Q: What does r2SCAN meta-GGA give for Ba<sub>2</sub>TcF<sub>8</sub> (space group #12)?
A: The first-neighbor distance r(Tc–F) is 1.92 angstrom and the first-neighbor distance r(Ba–F) is 2.56 angstrom.